Simulation summary

ωB97X-D3(BJ) predicts that the transition state of the gas-phase protolysis Rh(Me-amd)(CO)2 + PH3 → Rh(PH2)(CO)2 + HMe-amd (singlet path; HMe-amd: N,N'-dimethylacetamidine, Me-amd: N,N'-dimethylacetamidinate) has a H-N distance (forming bond) of 1.56 Å and a H-N Mayer bond order (forming bond) of 0.18. ωB97X-V gives the gas-phase reaction MoO2(acac)2 + cyclo[NHSiH2NHSiH2] → MoO(cyclo[NSiH2NHSiH2])(acac)2(OH) (second reactant: a molecular model of a silazane ring of two Si; surface modeled: silicon nitride; acac: acetylacetonate) a H-N distance (broken bond, in the product) of 3.57 Å, a H-N Mayer bond order (broken bond, in the product) of 0.00, a Mo-N distance (new bond in the product) of 1.91 Å, a Mo-N Mayer bond order (new bond in the product) of 1.10, a H-O distance (new bond in the product) of 1.02 Å and a H-O Mayer bond order (new bond in the product) of 0.84. ωB97X-D3(BJ) gives the reactant complex of the gas-phase protolysis Hf(N(CH3)2)4 + HCOOH → Hf(N(CH3)2)3(HCOO) + HN(CH3)2 (singlet) a H-N distance (bond that the reaction forms) of 1.63 Å and a H-N Mayer bond order (bond that the reaction forms) of 0.16. ωB97X-D3(BJ) gives the gas-phase ligand exchange via proton transfer RhCl3 + (CH3)3CNH2 → Rh((CH3)3CNH)Cl2 + HCl a H-N distance (reacting bond in the second reactant) of 1.02 Å and a H-N Mayer bond order (reacting bond in the second reactant) of 0.99. ωB97X-D3(BJ) gives the transition state of the gas-phase addition MoO2(acac)2 + N2H4 → MoO(NH2NH)(acac)2(OH) (singlet path; acac: acetylacetonate) a H-N distance (breaking bond) of 1.31 Å, a H-N Mayer bond order (breaking bond) of 0.40, a Mo-N distance (forming bond) of 2.21 Å, a Mo-N Mayer bond order (forming bond) of 0.86, a H-O distance (forming bond) of 1.17 Å and a H-O Mayer bond order (forming bond) of 0.54. ωB97X-D3(BJ) predicts that the reactant complex of the gas-phase protolysis Cu(iPr-amd) + H2O2 → Cu(OOH) + HiPr-amd (singlet; HiPr-amd: N,N'-diisopropylacetamidine, iPr-amd: N,N'-diisopropylacetamidinate) has a H-N distance (bond that the reaction forms) of 1.60 Å and a H-N Mayer bond order (bond that the reaction forms) of 0.22. ωB97X-D3(BJ) gives the product complex of the gas-phase protolysis Ti(N(CH3)2)3Cp + HCOOH → Ti(N(CH3)2)2(HCOO)Cp + HN(CH3)2 (S = 0) a H-N distance (bond that the reaction forms) of 1.02 Å and a H-N Mayer bond order (bond that the reaction forms) of 0.94. ωB97X-D3(BJ) gives the reactant complex of the gas-phase protolysis Co(Me-amd)2 + HCl → Co(Me-amd)Cl + HMe-amd (quartet; HMe-amd: N,N'-dimethylacetamidine, Me-amd: N,N'-dimethylacetamidinate) a H-N distance (bond that the reaction forms) of 1.60 Å and a H-N Mayer bond order (bond that the reaction forms) of 0.12.